DFT results

crystal, space group, functional, mean distance between the tungsten site and the 6 closest atoms [Å]
ordered WS0.25Te1.75, "Pm, monoclinic", rev-vdW-DF2, 2.698